wurtzite GaN [P63mc], Sn on Ga's site next to a vacancy of N, charge +1, spin 1/2, about C1 symmetry, nucleus: Ga with 4 N at 1.93 to 1.95 Å, 6.51 Å from the atom with the most spin by HSE06 hybrid DFT => ⁶⁹Ga quadrupole coupling constant -5.27 MHz, quadrupole asymmetry parameter 0.58, integrated spin magnetization in the atom's Voronoi volume 0.006 electrons, s-projected spin magnetization within the atom's PAW sphere 0.002 electrons, net p-electron spin within the atom's projector augmented-wave sphere 0.003 electrons, d contribution to the site's PAW-sphere spin magnetisation 0.001 electrons